[EAM (force field)] hexagonal Zr₅CuPb₃ (P6₃/mcm), under biaxial strain of +1% in the (10-10) plane, other dimensions fixed: energy relative to the unstrained cell = 2.616 meV/atom, mean in-plane stress, positive in tension = 1.512 GPa
[PBEsol] rhombohedral CdTiPAs (R3m), biaxially strained by +2% in the (0001) plane: energy relative to the unstrained cell = 5.039 meV/atom, mean in-plane stress, positive in tension = 1.812 GPa
[PET-MAD-S 1.6 (machine-learned potential)] tetragonal Al₂AsPO₈ (I-4), biaxially strained by +2.4% in the (001) plane: energy relative to the unstrained cell = 2.127 meV/atom, mean in-plane stress, positive in tension = 1.037 GPa
[r2SCAN] monoclinic Ag₂CO₃ (P2₁/m), biaxially strained by +4.5% in the (100) plane: energy relative to the unstrained cell = 16.67 meV/atom, mean in-plane stress, positive in tension = 4.626 GPa
[r2SCAN] α-B, ε_[1-100] = +1.5%, uniaxial: energy relative to the unstrained cell = 2.061 meV/atom, uniaxial stress, positive in tension = 6.244 GPa
[PBEsol] L11 CoPt, ε_[0001] = -3%, uniaxial (remark: doubtful): energy relative to the unstrained cell = 15.00 meV/atom
[LDA] rhombohedral GaAlN₂ (R-3m), under biaxial strain of +2% in the (0001) plane, other dimensions fixed: energy relative to the unstrained cell = 14.25 meV/atom, mean in-plane stress, positive in tension = 13.24 GPa
[r2SCAN+rVV10] 2H-WSSe (P63mc), +4.5% shear strain between [1-100] and [11-20]: energy relative to the unstrained cell = 10.87 meV/atom, shear stress = 3.981 GPa
[PET-OMat-S+D3(BJ) (machine-learned potential)] rhombohedral GeSi₇C₈ (R3m), ε_[0001] = -1%, uniaxial: energy relative to the unstrained cell = 1.844 meV/atom, uniaxial stress, positive in tension = -5.497 GPa
[MACE-MPA-0 (machine-learned potential)] Pd6SiGe2 (P3), +0.8% biaxial strain in the (0001) plane: energy relative to the unstrained cell = 0.562 meV/atom, mean in-plane stress, positive in tension = 0.719 GPa
[PBEsol] double perovskite Cs₂AgAsCl₆, +2.4% [001] uniaxial strain, lateral dimensions fixed: energy relative to the unstrained cell = 2.700 meV/atom, uniaxial stress, positive in tension = 1.228 GPa
[WC] orthorhombic HfSi₂O₆ (C222), under biaxial strain of -2.4% in the (100) plane, other dimensions fixed: energy relative to the unstrained cell = 12.82 meV/atom, mean in-plane stress, positive in tension = -5.097 GPa
[MACE-MPA-0 (machine-learned potential)] In4GaP2As3 (Imm2), +1% biaxial strain in the (100) plane: energy relative to the unstrained cell = 1.838 meV/atom, mean in-plane stress, positive in tension = 1.071 GPa
[PET-OMAD-S (machine-learned potential)] rhombohedral YZnPO (R-3m), biaxially strained by +0.8% in the (10-10) plane: energy relative to the unstrained cell = 1.248 meV/atom, mean in-plane stress, positive in tension = 1.535 GPa
[PBE] ZnCdTe2 (P-4m2), +3.6% biaxial strain in the (001) plane: energy relative to the unstrained cell = 12.25 meV/atom, mean in-plane stress, positive in tension = 1.594 GPa
[EAM (force field)] orthorhombic Fe₄Co₃Ni (Cmmm), [100]–[010] shear strain: +1.5%: energy relative to the unstrained cell = 0.982 meV/atom, shear stress = 1.839 GPa
[r2SCAN] γ-Li₃VO₄, ε_[001] = -1.5%, uniaxial: energy relative to the unstrained cell = 0.689 meV/atom, uniaxial stress, positive in tension = -0.987 GPa
[PET-MAD-S 1.6 (machine-learned potential)] HfIr2NiSi4 (Pm), +1.6% biaxial strain in the (010) plane, other dimensions held: energy relative to the unstrained cell = 7.715 meV/atom, mean in-plane stress, positive in tension = 5.135 GPa
[PET-MAD-S 1.6 (machine-learned potential)] rhombohedral CuGaSTe (R3m), ε_[0001] = +1%, uniaxial: energy relative to the unstrained cell = 0.644 meV/atom, uniaxial stress, positive in tension = 0.888 GPa
[MACE-MPA-0 (machine-learned potential)] tetragonal Nb₃ZrO₈ (I-42m), biaxially strained by -0.75% in the (110) plane: energy relative to the unstrained cell = -3.371 meV/atom, mean in-plane stress, positive in tension = 1.178 GPa
[PET-OMat-S (machine-learned potential)] rhombohedral TaTiSi₂ (R-3m), under biaxial strain of -3% in the (0001) plane, other dimensions fixed: energy relative to the unstrained cell = 26.94 meV/atom, mean in-plane stress, positive in tension = -9.266 GPa
[Stillinger-Weber (force field)] orthorhombic Hg₂Cd₂SeSTe₂ (Pmm2), biaxially strained by +0.5% in the (001) plane: energy relative to the unstrained cell = 0.287 meV/atom, mean in-plane stress, positive in tension = 0.303 GPa
[LDA] rhombohedral GeSi₉ (R3m), biaxially strained by -3% in the (0001) plane (remark: doubtful): energy relative to the unstrained cell = 26.14 meV/atom
[PBE+D3(BJ)] tetragonal InGaN₂ (P-4m2), +2% [100] uniaxial strain, lateral dimensions fixed: energy relative to the unstrained cell = 4.407 meV/atom, uniaxial stress, positive in tension = 5.095 GPa